Compound	Symmetry	Case	experiment	Functional	Remark	Refractive index	Birefringence Δn
C	Fd-3m	on the r2SCAN structure	refractive index = 2.4 (diamond, visible); C (graphite, P63/mmc): size of the birefringence = 0.5 (single crystal)	HSE	on the structure from r²SCAN, of the electrons alone, at long wavelengths	2.37	0.000